DFT results

r²SCAN run on low-density non-crystalline InGaZnO4 (mass density 5.24 g/cm³), O atom (bonded to 2 In and 2 Zn; 3.73 Å from the defect) at interstitial H (charge -1; as a hydroxyl; nearest metals In at 2.6 Å, In at 2.6 Å, Ga at 2.7 Å, Ga at 2.8 Å and In at 2.8 Å) (remark: not checked against measurements; a learned potential made the glass; metals trap two of the electrons, and in HSE06 such forms are almost never as stable as charge +1; without the cell's charged background, about 0.2 eV higher per unit of positive charge; with the core hole its sign may differ) finished: initial-state contribution to the O 1s binding energy shift from the average over O atoms in the defect-free film = 0.52 eV, O 1s BE shift (initial state only, same atom, defective minus pristine) = 0.06 eV
transition-state theory on RPBE//r²SCAN+rVV10 run on adsorbate-free Si(001)-2×1 with one Ga atom on the nearest crystallographically similar top site not bonded to the site, reaction PH3(g) → PH2* + H* (dissociative adsorption) at the two atoms of one dimer (bare Si and bare Si), 2.36 nm² simulation cell (remark: r2SCAN+rVV10 missed its lab check on barriers; the adsorbed state is at another site) finished: log10 of the rate constant in s⁻¹ from the adsorbed state at 400 °C = 7.5, log10 of the rate constant in s⁻¹ from the adsorbed state at 600 °C = 8.6, log10 of the rate constant in s⁻¹ from the adsorbed state at 800 °C = 9.3, log10 of the rate constant in s⁻¹ from the adsorbed state at 1000 °C = 9.8
GGA-PBEsol run on adsorbate-free Si(001)-(2x1), band of the Ge-B stretch of BH2 bonded to two Ge (mixed with the skeletal bend at Ge bonded to B, Ge and two Si; the lower in wavenumber of 2 such; one mode per cell) at the reacting site after the step BH3(g) → BH2* + H* (at the two atoms of one dimer (bare Ge and bare Ge)), slab model with a cell area of 2.4 nm² (remark: the product may have lower forms) finished: harmonic frequency ω = 367 cm-1
DD-r²SCAN run on low quartz (SiO2), Au-on-Si substitution, total magnetization (μB): 1 for q = -2, 0 for q = -3, metastable minimum for q = -2 (remark: an unsure charge correction; one vibration describes it poorly; such barriers missed their lab check, and real ones can be far lower) finished: classical barrier for electron capture at charge state -2 (configuration-coordinate diagram) = 0.11 eV, non-radiative electron-capture barrier by Marcus theory, starting from charge state -2 = 0.04 eV